Relaxed structures from a DFT study of Mo on In's site in In3AlAs4 (P-43m)

They can include metastable forms and reference structures, such as a clean host or a free molecule. Learned potentials proposed many of the starting structures, and made any amorphous part.

A periodic cell (Al12As48In35Mo, atomic moments summing to 2.4 μB), relaxed in r2SCAN+rVV10:
96
Lattice="5.9727 11.9455 5.9727 5.9727 5.9727 -11.9455 -5.9727 11.9455 -5.9727" pbc="T T T"
As 1.309 19.454 -16.397
In 0.005 14.938 -14.932
In 2.94 17.961 -14.934
As 1.433 16.484 -13.365
As 4.535 19.346 -13.373
As 4.51 25.294 -13.382
In 2.952 20.895 -11.96
Al 5.962 23.887 -11.952
Al 5.958 5.999 -11.929
In 3.009 8.98 -11.947
Al 0.007 11.946 -11.942
In -2.978 14.932 -11.945
In 2.998 14.931 -11.948
Al 0.025 17.872 -11.889
Al 5.967 17.916 -11.947
As 4.65 10.531 -10.552
As 1.442 13.369 -10.512
As -1.421 16.458 -10.487
As 4.545 16.493 -10.509
As 1.437 19.335 -10.487
As 4.528 22.457 -10.533
In 0.012 8.966 -8.961
Mo 5.842 8.977 -8.971
In 3.023 11.925 -8.98
In 8.899 11.91 -8.959
In 5.971 14.931 -8.957
In 5.968 20.907 -8.964
In 2.991 23.893 -8.958
In 3.042 6.012 -8.94
In 0.003 14.907 -8.924
In 2.999 17.916 -8.931
In 0.003 20.901 -8.947
As 7.29 10.402 -7.484
As 4.689 7.407 -7.387
As 1.452 10.517 -7.405
As -1.453 13.369 -7.372
As 4.547 13.368 -7.4
As 1.431 16.486 -7.381
As 7.403 16.491 -7.401
As 4.559 19.352 -7.382
As 1.434 22.465 -7.397
As 7.408 22.473 -7.408
As 4.552 25.32 -7.402
Al 0.013 5.979 -5.985
In -2.988 8.968 -5.981
In 3.032 8.952 -5.994
Al 0.008 11.944 -5.975
Al 5.967 11.915 -5.986
In 2.995 14.926 -5.963
In 8.959 14.931 -5.973
Al -0.006 17.913 -5.958
Al 5.996 17.923 -5.959
In 2.987 20.907 -5.964
In -3.03 14.939 -5.949
As 1.448 7.412 -4.564
As -1.455 10.555 -4.554
As 7.403 13.353 -4.562
As 4.548 10.517 -4.53
As 1.428 13.374 -4.539
As -1.446 16.489 -4.539
As 4.557 16.496 -4.543
As 10.517 16.49 -4.546
As 1.423 19.353 -4.534
As 7.432 19.361 -4.535
As 4.547 22.469 -4.54
In 2.995 5.976 -2.992
In 0.007 8.999 -3.026
In 2.993 11.957 -2.979
In -0.011 14.931 -2.986
In 5.995 14.937 -2.996
In 2.989 17.922 -2.986
In -0.023 20.901 -2.973
In 2.979 23.892 -2.983
As -1.425 7.44 -1.479
As 1.426 4.554 -1.447
As 4.545 7.398 -1.421
As 1.432 10.523 -1.428
As 4.559 13.388 -1.43
As 1.424 16.492 -1.434
As 7.432 16.507 -1.438
As 4.549 19.355 -1.433
As 1.41 22.479 -1.415
Al 0.006 6.021 -0.063
In 2.987 8.959 0.002
Al 5.977 11.946 -0.001
In 2.988 14.939 -0.007
As 1.418 7.407 1.418
As 4.545 10.521 1.426
As 1.427 13.379 1.42
As 7.403 13.377 1.423
As 4.55 16.501 1.413
As 1.418 19.353 1.412
In 2.981 11.948 2.979
In 5.971 14.938 2.973
In 2.986 17.933 2.966
As 4.541 13.382 4.531

A periodic cell (Al6As24In17Mo, charge +2, net moment 1 μB), relaxed in HSE06:
48
Lattice="-5.9727 -5.9727 5.9727 -5.9727 5.9727 5.9727 -5.9727 0 -11.9455" pbc="T T T"
As -7.272 1.525 -7.498
As -10.501 -1.426 -7.412
In -8.943 -2.951 -5.976
Al -11.898 0.003 -5.978
Al -5.902 0.02 -5.983
In -8.97 3.025 -5.97
As -7.363 -1.415 -4.577
As -13.245 -1.518 -4.455
As -10.489 1.424 -4.543
As -4.538 1.464 -4.532
As -10.654 -4.437 -4.44
Mo -11.951 -2.972 -2.979
In -8.934 -0.026 -3.026
In -2.984 0.005 -2.987
In -11.94 2.989 -2.99
In -5.982 2.984 -2.957
In -14.951 -0.023 -2.945
As -10.642 -1.515 -1.516
As -4.533 -1.431 -1.437
As -13.392 1.431 -1.429
As -7.422 1.4 -1.432
As -10.502 4.534 -1.439
In -8.936 -3.022 -0.011
Al -11.988 0.004 0.007
Al -5.97 -0.011 -0.009
Al -0.069 0.025 0.012
In -8.945 2.975 0.003
As -13.385 -1.423 1.446
As -7.41 -1.432 1.41
As -10.502 1.401 1.406
As -4.574 1.439 1.449
As -7.408 4.54 1.438
In -2.988 0.01 2.946
In -5.954 -2.988 2.956
In -14.925 0.015 3.025
In -8.956 -0.018 2.987
In -11.907 2.987 2.958
In -6.002 2.988 3.013
As -7.403 -4.506 4.529
As -13.339 1.442 4.523
As -10.504 -1.429 4.562
As -7.405 1.401 4.566
As -4.582 4.563 4.579
In -8.981 -3.022 5.98
Al -11.948 -0.011 5.983
In -8.968 2.974 5.965
As -10.491 1.4 7.403
As -7.41 4.532 7.409

A periodic cell (Al6As24In17Mo, charge +1, net moment 2 μB), relaxed in HSE06:
48
Lattice="-5.9727 -5.9727 5.9727 -5.9727 5.9727 5.9727 -5.9727 0 -11.9455" pbc="T T T"
As -7.325 1.51 -7.477
In -8.964 -2.963 -5.981
Al -11.912 -0.003 -5.97
Al -5.934 0.02 -5.983
In -8.953 3.011 -5.965
As -7.389 -1.415 -4.573
As -10.599 -4.454 -4.461
As -13.289 -1.506 -4.47
As -10.5 1.432 -4.547
As -4.541 1.445 -4.528
Mo -11.949 -2.977 -2.98
In -14.928 -0.015 -2.962
In -8.953 -0.016 -3.012
In -2.984 -0.006 -2.988
In -11.941 2.995 -2.987
In -5.98 2.986 -2.965
As -10.599 -1.503 -1.501
As -16.499 -1.409 -1.398
As -4.54 -1.434 -1.436
As -13.385 1.437 -1.425
As -7.417 1.406 -1.431
As -10.508 4.535 -1.421
In -8.956 -3.01 -0.01
Al -11.974 -0.002 -0.003
Al -5.971 -0.007 -0.005
Al -0.038 0.023 0.013
In -8.948 2.974 0.006
As -13.383 -1.412 1.45
As -7.411 -1.433 1.412
As -10.506 1.404 1.413
As -4.559 1.436 1.438
As -7.4 4.535 1.437
In -5.958 -2.989 2.961
In -14.945 0.016 3.014
In -8.956 -0.016 2.987
In -2.97 0.012 2.957
In -11.929 2.986 2.96
In -5.979 2.988 3.013
As -7.4 -4.527 4.527
As -4.532 -1.414 4.525
As -13.354 1.436 4.534
As -10.504 -1.431 4.561
As -7.402 1.403 4.559
In -8.958 -3.01 5.979
Al -11.946 -0.007 5.98
In -8.964 2.974 5.963
As -10.494 1.405 7.401
As -7.405 4.533 7.395

A periodic cell (Al6As24In17Mo, charge +3), relaxed in HSE06:
48
Lattice="-5.9727 -5.9727 5.9727 -5.9727 5.9727 5.9727 -5.9727 0 -11.9455" pbc="T T T"
As -7.254 1.569 -7.528
In -8.932 -2.923 -5.997
Al -11.887 0.011 -5.993
Al -5.888 0.007 -5.965
In -8.98 3.054 -5.951
As -7.362 -1.413 -4.573
As -10.489 1.42 -4.549
As -4.545 1.469 -4.527
As -13.371 4.527 -4.538
As -10.671 -4.396 -4.413
As -13.231 -1.546 -4.423
Mo -11.945 -2.97 -2.978
In -8.924 -0.012 -3.036
In -2.982 -0.001 -2.986
In -11.938 2.982 -2.992
In -14.962 -0.008 -2.931
In -5.983 2.979 -2.94
As -10.657 -1.534 -1.538
As -4.531 -1.431 -1.44
As -13.391 1.432 -1.427
As -7.428 1.398 -1.422
As -10.514 4.53 -1.439
In -8.924 -3.04 0.001
Al -12.002 0.013 0.022
Al -5.97 -0.017 -0.013
Al -0.082 0.01 -0.009
In -8.949 2.978 0.008
As -7.413 -1.429 1.406
As -10.495 1.393 1.403
As -7.41 4.538 1.439
As -13.384 -1.42 1.461
As -4.58 1.442 1.452
In -5.953 -2.991 2.936
In -2.994 -0.002 2.916
In -8.957 -0.028 2.988
In -11.894 2.982 2.953
In -6.017 2.98 3.015
In -14.916 0.003 3.058
As -7.393 -4.499 4.525
As -4.53 -1.423 4.52
As -13.33 1.448 4.523
As -10.503 -1.429 4.567
As -7.416 1.393 4.57
As -4.586 4.561 4.573
In -8.994 -3.043 5.966
Al -11.948 -0.017 5.985
In -8.969 2.977 5.96
As -10.486 1.396 7.395

A periodic cell (Al6As24In17Mo, charge -1), relaxed in HSE06:
48
Lattice="-5.9727 -5.9727 5.9727 -5.9727 5.9727 5.9727 -5.9727 0 -11.9455" pbc="T T T"
In -8.913 0.016 -8.918
As -7.306 1.508 -7.47
As -10.504 -1.422 -7.395
Al -5.977 0.012 -5.982
In -8.917 2.962 -5.98
Al -11.922 -5.957 -5.939
In -8.979 -3.011 -5.948
Al -11.942 -0.022 -5.935
As -10.593 -4.459 -4.451
As -7.403 -1.427 -4.546
As -10.496 1.43 -4.536
As -4.525 1.423 -4.534
As -13.369 4.536 -4.534
As -13.265 -1.527 -4.446
Mo -11.94 -2.999 -2.978
In -14.882 -0.043 -2.993
In -8.986 -0.045 -2.963
In -2.975 -0.008 -2.977
In -11.934 2.983 -2.975
In -5.964 2.98 -2.984
As -10.61 -1.529 -1.512
As -16.466 -1.424 -1.403
As -4.536 -1.445 -1.422
As -13.372 1.429 -1.415
As -7.4 1.411 -1.435
As -10.5 4.538 -1.417
In -8.984 -2.972 -0.03
Al -11.926 -0.023 -0.018
Al -5.964 -0.003 0.014
In -8.947 2.97 0.004
As -13.366 -1.421 1.442
As -7.402 -1.449 1.43
As -10.507 1.416 1.437
As -4.519 1.417 1.441
As -7.387 4.524 1.445
In -5.958 -2.993 3
In -14.956 0.019 2.964
In -8.948 -0.014 2.995
In -11.954 2.978 2.986
In -5.937 2.978 3.009
As -7.398 -4.549 4.552
As -10.498 -1.446 4.561
As -13.375 1.418 4.553
As -7.387 1.415 4.554
In -8.914 -2.971 6.016
Al -11.937 -0.003 5.982
In -8.948 2.97 5.986
As -10.495 1.411 7.425

A periodic cell (Al6As24In17Mo, charge -1, net moment 4 μB), relaxed in HSE06:
48
Lattice="-5.9727 -5.9727 5.9727 -5.9727 5.9727 5.9727 -5.9727 0 -11.9455" pbc="T T T"
In -8.87 0.005 -8.916
As -7.265 1.397 -7.373
In -8.864 2.944 -5.987
In -9.034 -3.028 -5.942
Al -5.996 -0.067 -5.902
As -10.633 -4.572 -4.55
As -10.482 1.448 -4.55
As -13.353 4.521 -4.555
As -7.456 -1.484 -4.488
As -13.216 -1.419 -4.546
As -4.543 1.412 -4.524
Mo -11.94 -3.006 -2.975
In -14.843 -0.041 -3.013
In -2.975 -0.001 -2.977
In -11.933 2.973 -2.976
In -5.962 2.982 -2.969
In -5.991 -2.993 -2.937
In -9.026 -0.041 -2.941
As -16.415 -1.483 -1.464
As -10.655 -1.419 -1.409
As -4.535 -1.428 -1.411
As -13.387 1.449 -1.402
As -7.397 1.404 -1.429
As -10.515 4.524 -1.398
In -9.028 -2.957 -0.029
Al -11.947 0.044 0.049
Al -5.951 0.009 0.026
In -8.94 2.971 0.003
As -7.407 -1.441 1.425
As -4.472 1.418 1.44
As -7.39 4.542 1.43
As -13.366 -1.416 1.466
As -10.508 1.462 1.477
In -5.958 -2.989 2.987
In -14.999 0.008 2.962
In -8.948 -0.004 2.996
In -5.931 2.981 2.954
As -7.378 -4.56 4.542
As -4.532 -1.415 4.53
As -7.387 1.463 4.513
As -10.491 -1.438 4.568
As -13.422 1.419 4.553
Al -5.952 0.046 5.945
Al -5.929 5.907 5.925
In -8.869 -2.958 6.016
Al -11.947 0.01 5.969
In -8.957 2.972 5.985
As -10.497 1.405 7.421

A periodic cell (Al6As24In17Mo, charge -3, net moment 4 μB), relaxed in HSE06:
48
Lattice="-5.9727 -5.9727 5.9727 -5.9727 5.9727 5.9727 -5.9727 0 -11.9455" pbc="T T T"
In -8.881 0.024 -8.906
As -10.483 -1.431 -7.396
As -7.258 1.418 -7.429
In -8.878 2.892 -6.042
Al -11.896 5.914 -6.013
In -9.022 -3.08 -5.928
Al -6.002 -0.06 -5.941
As -13.285 -1.418 -4.572
As -10.48 1.417 -4.558
As -4.535 1.398 -4.554
As -13.36 4.53 -4.554
As -10.647 -4.546 -4.524
As -7.443 -1.494 -4.516
Mo -11.95 -2.936 -2.995
In -2.981 -0.025 -2.997
In -11.93 2.95 -2.998
In -6.001 -3 -2.95
In -8.99 -0.043 -2.939
As -16.424 -1.485 -1.473
As -10.591 -1.426 -1.424
As -4.553 -1.426 -1.424
As -13.381 1.422 -1.43
As -7.376 1.448 -1.441
As -10.513 4.536 -1.43
In -9.012 -2.946 -0.046
Al -11.932 0.022 0.014
Al -5.963 0.016 0.013
In -8.958 2.991 -0.007
As -13.389 -1.433 1.403
As -7.39 -1.443 1.424
As -4.468 1.411 1.417
As -7.38 4.544 1.414
As -10.507 1.45 1.468
In -11.929 -2.962 2.941
In -14.99 0.02 2.909
In -5.919 2.977 2.934
In -5.959 -2.974 3.011
In -8.948 -0.024 2.986
As -7.385 -4.586 4.533
As -10.516 -1.44 4.547
As -13.431 1.407 4.535
As -7.382 1.458 4.491
Al -11.948 0.015 5.946
Al -5.959 0.027 5.941
In -8.877 -2.957 5.99
In -8.94 2.992 5.958
As -10.522 1.445 7.39
In -8.906 -0.03 8.896

A periodic cell (Al6As24In17Mo, charge -2, net moment 3 μB), relaxed in HSE06:
48
Lattice="-5.9727 -5.9727 5.9727 -5.9727 5.9727 5.9727 -5.9727 0 -11.9455" pbc="T T T"
In -8.855 0.015 -8.896
As -7.244 1.432 -7.395
Al -11.925 0.026 -5.988
In -8.857 2.936 -5.991
Al -11.882 5.908 -6.025
In -9.044 -3.043 -5.941
Al -6.021 -0.059 -5.903
As -13.349 4.529 -4.553
As -10.669 -4.536 -4.535
As -13.146 -1.478 -4.5
As -7.48 -1.472 -4.485
As -10.486 1.443 -4.547
As -4.546 1.412 -4.527
In -14.807 -0.05 -3.055
Mo -11.923 -3.024 -2.969
In -2.979 -0.001 -2.98
In -11.934 2.967 -2.975
In -6.022 -2.995 -2.939
In -9.05 -0.041 -2.909
As -16.392 -1.47 -1.473
As -10.705 -1.452 -1.446
As -4.546 -1.433 -1.418
As -13.38 1.439 -1.406
As -7.396 1.419 -1.423
As -10.524 4.537 -1.4
In -9.051 -2.937 -0.045
Al -11.94 0.033 0.044
Al -5.954 0.013 0.027
In -8.95 2.982 0.005
As -7.415 -1.441 1.422
As -4.462 1.411 1.43
As -7.382 4.534 1.438
As -13.366 -1.42 1.468
As -10.51 1.465 1.485
In -15.019 0.021 2.936
In -11.927 -2.983 3.008
In -5.965 -2.99 2.985
In -8.949 0.001 2.998
In -5.904 2.973 2.961
As -7.38 -4.567 4.541
As -4.532 -1.42 4.525
As -7.384 1.459 4.515
As -10.482 -1.438 4.577
As -13.434 1.41 4.563
In -8.839 -2.94 6.034
Al -11.948 0.013 5.97
In -8.953 2.98 5.982
As -10.498 1.415 7.414

A periodic cell (Al6As24In17Mo, charge -2, net moment 5 μB), relaxed in HSE06:
48
Lattice="-5.9727 -5.9727 5.9727 -5.9727 5.9727 5.9727 -5.9727 0 -11.9455" pbc="T T T"
In -8.888 0.006 -8.902
As -10.495 -1.438 -7.389
As -7.294 1.414 -7.41
In -8.88 2.92 -6.01
In -9.015 -3.053 -5.919
Al -6.02 -0.044 -5.93
As -10.603 -4.559 -4.519
As -7.449 -1.471 -4.49
As -13.271 -1.438 -4.547
As -10.487 1.429 -4.538
As -4.542 1.407 -4.532
As -13.354 4.533 -4.543
Mo -11.929 -2.978 -2.974
In -14.852 -0.043 -3.032
In -2.977 -0.005 -2.978
In -11.934 2.961 -2.977
In -6.007 -2.991 -2.931
In -9.015 -0.043 -2.924
As -16.42 -1.469 -1.464
As -10.595 -1.431 -1.402
As -4.538 -1.432 -1.407
As -13.379 1.43 -1.416
As -7.39 1.427 -1.427
As -10.518 4.535 -1.409
In -9.014 -2.948 -0.016
Al -17.854 -0.046 -0.024
Al -11.931 0.019 0.032
Al -5.959 0.013 0.026
In -8.957 2.975 0.005
As -13.375 -1.438 1.437
As -7.397 -1.437 1.444
As -4.473 1.416 1.428
As -7.39 4.538 1.427
As -10.52 1.462 1.484
In -14.983 0.006 2.947
In -5.916 2.982 2.95
In -11.936 -2.982 2.987
In -5.959 -2.983 3.005
In -8.947 0.006 2.998
As -7.382 -4.566 4.55
As -7.373 1.463 4.511
As -10.502 -1.434 4.552
As -13.424 1.414 4.563
In -8.881 -2.948 6.004
Al -11.942 0.013 5.97
Al -5.966 0.017 5.965
In -8.942 2.975 5.984
As -10.506 1.427 7.417

A periodic cell (Al6As24In17Mo, net moment 1 μB), relaxed in HSE06:
48
Lattice="-5.9727 -5.9727 5.9727 -5.9727 5.9727 5.9727 -5.9727 0 -11.9455" pbc="T T T"
In -8.934 0.012 -8.952
As -7.322 1.504 -7.485
In -8.98 -2.98 -5.957
Al -11.935 -0.009 -5.955
Al -5.961 0.021 -5.992
In -8.935 2.995 -5.989
Al -11.955 -5.948 -5.949
As -7.399 -1.415 -4.561
As -10.495 1.44 -4.551
As -10.6 -4.46 -4.453
As -13.29 -1.505 -4.46
As -4.536 1.439 -4.538
Mo -11.95 -2.981 -2.982
In -14.912 -0.022 -2.983
In -8.973 -0.024 -2.99
In -2.983 0 -2.987
In -11.942 2.99 -2.986
As -10.601 -1.506 -1.513
As -16.489 -1.41 -1.409
As -4.543 -1.435 -1.436
As -13.39 1.442 -1.42
As -7.411 1.42 -1.442
As -10.505 4.538 -1.425
In -8.974 -2.998 -0.035
Al -11.951 -0.01 -0.017
Al -5.974 0 -0.004
In -8.95 2.978 0.002
As -13.375 -1.418 1.439
As -7.418 -1.438 1.409
As -10.511 1.416 1.422
As -4.545 1.424 1.441
As -7.397 4.536 1.438
In -11.942 -2.982 2.994
In -5.969 -2.983 2.976
In -14.955 0.016 2.978
In -8.956 -0.01 2.986
In -11.946 2.988 2.967
In -5.963 2.989 3.006
As -7.403 -4.533 4.537
As -4.539 -1.421 4.537
As -13.367 1.424 4.531
As -7.398 1.416 4.549
As -10.497 -1.436 4.562
In -8.94 -2.997 6.003
Al -11.942 0.001 5.978
In -8.962 2.977 5.968
As -10.501 1.42 7.412
As -7.407 4.535 7.399

A periodic cell (Al6As24In17Mo, net moment 3 μB), relaxed in HSE06:
48
Lattice="-5.9727 -5.9727 5.9727 -5.9727 5.9727 5.9727 -5.9727 0 -11.9455" pbc="T T T"
In -8.881 0.063 -8.959
As -7.316 1.542 -7.399
As -10.492 4.516 -7.414
In -8.964 -2.985 -6.017
Al -11.923 -0.019 -5.98
Al -5.978 0.024 -5.949
In -8.954 2.985 -5.935
As -10.601 -4.485 -4.604
As -13.358 4.553 -4.556
As -13.257 -1.537 -4.521
As -7.429 -1.432 -4.55
As -10.519 1.417 -4.531
As -4.545 1.439 -4.513
Mo -11.881 -3.013 -2.985
In -5.979 -2.972 -2.984
In -14.868 -0.066 -3
In -9.022 -0.065 -2.964
In -2.985 -0.012 -2.992
In -11.943 2.992 -2.986
In -5.998 2.989 -2.969
As -10.643 -1.481 -1.389
As -4.538 -1.432 -1.422
As -13.368 1.423 -1.437
As -7.432 1.396 -1.44
As -10.532 4.561 -1.419
In -8.978 -2.983 0.008
Al -11.97 0.02 0.049
Al -5.97 0.002 0.004
In -8.957 2.988 -0.015
As -7.402 -1.43 1.432
As -4.525 1.433 1.426
As -10.509 1.45 1.442
As -7.397 4.532 1.425
As -13.411 -1.398 1.476
In -5.94 -2.983 2.969
In -8.959 -0.002 2.99
In -15.004 0.06 2.978
In -5.965 2.973 2.984
As -7.399 -4.535 4.504
As -10.514 -1.431 4.549
As -4.503 -1.392 4.5
As -13.394 1.444 4.538
As -7.399 1.421 4.556
In -8.936 -2.993 5.966
Al -11.952 0.007 5.968
In -8.959 2.981 5.985
As -10.483 1.393 7.414
Al -11.947 -0.009 11.888

A periodic cell (Al6As24In17Mo, charge +2, net moment 1 μB), relaxed in DD-RSH-CAM:
48
Lattice="-5.9727 -5.9727 5.9727 -5.9727 5.9727 5.9727 -5.9727 0 -11.9455" pbc="T T T"
As -7.269 1.525 -7.496
As -10.503 -1.424 -7.408
In -8.944 -2.956 -5.973
Al -11.899 0.001 -5.975
Al -5.904 0.022 -5.985
In -8.969 3.02 -5.973
As -7.36 -1.411 -4.582
As -13.241 -1.518 -4.456
As -10.492 1.419 -4.545
As -4.541 1.464 -4.536
As -10.657 -4.437 -4.442
Mo -11.951 -2.971 -2.979
In -8.937 -0.032 -3.022
In -2.984 0.007 -2.987
In -11.94 2.987 -2.99
In -5.983 2.984 -2.957
In -14.948 -0.029 -2.948
As -10.646 -1.514 -1.514
As -4.536 -1.428 -1.435
As -13.39 1.426 -1.427
As -7.42 1.396 -1.43
As -10.505 4.539 -1.438
In -8.938 -3.018 -0.016
Al -11.986 0.002 0.005
Al -5.97 -0.011 -0.009
Al -0.067 0.027 0.014
In -8.946 2.976 0.002
As -13.382 -1.421 1.441
As -7.407 -1.43 1.407
As -10.505 1.397 1.402
As -4.576 1.437 1.447
As -7.404 4.542 1.435
In -5.953 -2.988 2.955
In -14.927 0.019 3.02
In -8.956 -0.019 2.987
In -2.987 0.013 2.951
In -11.908 2.987 2.956
In -6.001 2.988 3.015
As -7.4 -4.507 4.534
As -13.336 1.44 4.525
As -10.507 -1.427 4.566
As -7.402 1.397 4.571
As -4.584 4.567 4.584
In -8.979 -3.018 5.985
Al -11.948 -0.011 5.982
In -8.968 2.975 5.966
As -10.493 1.396 7.401
As -7.407 4.537 7.408

A periodic cell (Al6As24In17Mo, charge +1, net moment 2 μB), relaxed in DD-RSH-CAM:
48
Lattice="-5.9727 -5.9727 5.9727 -5.9727 5.9727 5.9727 -5.9727 0 -11.9455" pbc="T T T"
As -7.325 1.51 -7.477
In -8.964 -2.963 -5.981
Al -11.912 -0.003 -5.97
Al -5.934 0.02 -5.983
In -8.953 3.011 -5.965
As -7.389 -1.415 -4.573
As -10.599 -4.454 -4.461
As -13.289 -1.506 -4.47
As -10.5 1.432 -4.547
As -4.541 1.445 -4.528
Mo -11.949 -2.977 -2.98
In -14.928 -0.015 -2.962
In -8.953 -0.016 -3.012
In -2.984 -0.006 -2.988
In -11.941 2.995 -2.987
In -5.98 2.986 -2.965
As -10.599 -1.503 -1.501
As -16.499 -1.409 -1.398
As -4.54 -1.434 -1.436
As -13.385 1.437 -1.425
As -7.417 1.406 -1.431
As -10.508 4.535 -1.421
In -8.956 -3.01 -0.01
Al -11.974 -0.002 -0.003
Al -5.971 -0.007 -0.005
Al -0.038 0.023 0.013
In -8.948 2.974 0.006
As -13.383 -1.412 1.45
As -7.411 -1.433 1.412
As -10.506 1.404 1.413
As -4.559 1.436 1.438
As -7.4 4.535 1.437
In -5.958 -2.989 2.961
In -14.945 0.016 3.014
In -8.956 -0.016 2.987
In -2.97 0.012 2.957
In -11.929 2.986 2.96
In -5.979 2.988 3.013
As -7.4 -4.527 4.527
As -4.532 -1.414 4.525
As -13.354 1.436 4.534
As -10.504 -1.431 4.561
As -7.402 1.403 4.559
In -8.958 -3.01 5.979
Al -11.946 -0.007 5.98
In -8.964 2.974 5.963
As -10.494 1.405 7.401
As -7.405 4.533 7.395

A periodic cell (Al6As24In17Mo, net moment 3 μB), relaxed in DD-RSH-CAM:
48
Lattice="-5.9727 -5.9727 5.9727 -5.9727 5.9727 5.9727 -5.9727 0 -11.9455" pbc="T T T"
As -7.38 -1.41 -10.531
In -8.871 0.076 -8.958
As -7.318 1.536 -7.366
In -8.952 -2.982 -6.026
Al -11.913 -0.01 -5.999
Al -5.98 0.017 -5.932
In -8.966 2.99 -5.922
As -10.601 -4.455 -4.597
As -13.234 -1.533 -4.551
As -7.428 -1.434 -4.541
As -10.522 1.41 -4.527
As -4.553 1.439 -4.508
Mo -11.922 -3.026 -2.984
In -5.987 -2.984 -2.98
In -14.851 -0.08 -3.016
In -9.034 -0.081 -2.956
In -2.985 -0.011 -2.989
In -11.942 2.995 -2.986
In -6.005 2.99 -2.96
As -10.658 -1.509 -1.401
As -16.461 -1.44 -1.439
As -4.542 -1.435 -1.423
As -13.364 1.413 -1.443
As -7.441 1.389 -1.438
As -10.535 4.568 -1.414
In -8.982 -2.985 0.016
Al -11.977 0.005 0.044
Al -5.969 0.004 -0.002
In -8.965 2.986 -0.012
As -7.397 -1.425 1.424
As -10.518 1.436 1.437
As -4.522 1.431 1.417
As -7.399 4.534 1.424
As -13.418 -1.395 1.484
In -5.932 -2.983 2.959
In -8.956 0 2.988
In -15.014 0.076 2.982
In -5.955 2.98 2.98
As -7.388 -4.534 4.504
As -4.497 -1.392 4.493
As -7.391 1.426 4.545
As -10.518 -1.423 4.551
As -13.393 1.435 4.554
In -8.933 -2.989 5.954
Al -11.949 0.006 5.977
In -8.95 2.984 5.981
As -10.472 1.389 7.41
Al -11.94 0.004 11.894

A periodic cell (Al6As24In17Mo, charge +3), relaxed in DD-RSH-CAM with forces of up to 0.12 eV/Å left:
48
Lattice="-5.9727 -5.9727 5.9727 -5.9727 5.9727 5.9727 -5.9727 0 -11.9455" pbc="T T T"
As -7.244 1.571 -7.53
In -8.936 -2.928 -5.992
Al -11.886 0.009 -5.991
Al -5.888 0.01 -5.967
In -8.976 3.049 -5.956
As -7.36 -1.409 -4.579
As -10.49 1.417 -4.551
As -4.548 1.469 -4.531
As -13.368 4.532 -4.539
As -10.681 -4.393 -4.41
As -13.221 -1.548 -4.421
Mo -11.945 -2.969 -2.978
In -8.927 -0.018 -3.033
In -2.982 0.002 -2.986
In -11.938 2.98 -2.992
In -14.958 -0.014 -2.934
In -5.985 2.979 -2.939
As -10.667 -1.536 -1.539
As -4.534 -1.428 -1.438
As -13.39 1.429 -1.424
As -7.427 1.393 -1.419
As -10.517 4.535 -1.439
In -8.928 -3.037 -0.005
Al -12.004 0.01 0.02
Al -5.969 -0.017 -0.013
Al -0.081 0.013 -0.006
In -8.95 2.979 0.007
As -7.411 -1.427 1.401
As -10.497 1.387 1.397
As -7.408 4.541 1.437
As -13.383 -1.419 1.458
As -4.583 1.44 1.451
In -5.951 -2.99 2.935
In -2.99 0.003 2.921
In -11.894 2.983 2.95
In -8.957 -0.029 2.988
In -6.017 2.98 3.019
In -14.919 0.009 3.052
As -7.389 -4.499 4.529
As -4.532 -1.421 4.523
As -13.327 1.446 4.523
As -10.505 -1.427 4.572
As -7.414 1.388 4.576
As -4.588 4.565 4.578
In -8.99 -3.039 5.972
Al -11.95 -0.016 5.985
In -8.969 2.978 5.962
As -10.487 1.391 7.392

A periodic cell (Al6As24In17Mo, charge -1), relaxed in DD-RSH-CAM:
48
Lattice="-5.9727 -5.9727 5.9727 -5.9727 5.9727 5.9727 -5.9727 0 -11.9455" pbc="T T T"
In -8.912 0.017 -8.916
As -7.3 1.509 -7.471
As -10.506 -1.419 -7.392
Al -5.979 0.014 -5.984
In -8.915 2.961 -5.981
Al -11.92 -5.955 -5.937
In -8.981 -3.012 -5.946
Al -11.943 -0.024 -5.933
As -10.598 -4.459 -4.45
As -7.401 -1.424 -4.55
As -10.498 1.428 -4.539
As -4.528 1.421 -4.538
As -13.366 4.54 -4.537
As -13.26 -1.527 -4.446
Mo -11.94 -2.998 -2.978
In -14.88 -0.045 -2.994
In -8.988 -0.046 -2.962
In -2.975 -0.008 -2.977
In -11.933 2.983 -2.975
In -5.965 2.98 -2.984
As -10.616 -1.529 -1.512
As -16.468 -1.421 -1.399
As -4.539 -1.443 -1.419
As -13.37 1.427 -1.412
As -7.398 1.407 -1.433
As -10.503 4.542 -1.414
In -8.986 -2.97 -0.031
Al -11.924 -0.024 -0.02
Al -5.964 -0.002 0.014
In -8.947 2.97 0.003
As -13.363 -1.418 1.439
As -7.399 -1.447 1.427
As -10.51 1.413 1.434
As -4.52 1.414 1.438
As -7.384 4.526 1.442
In -5.957 -2.994 3
In -14.957 0.02 2.962
In -8.948 -0.015 2.995
In -11.956 2.978 2.985
In -5.936 2.978 3.009
As -7.395 -4.552 4.556
As -10.5 -1.444 4.565
As -13.374 1.414 4.556
As -7.383 1.412 4.557
In -8.912 -2.97 6.018
Al -11.937 -0.003 5.983
In -8.948 2.97 5.986
As -10.497 1.408 7.423
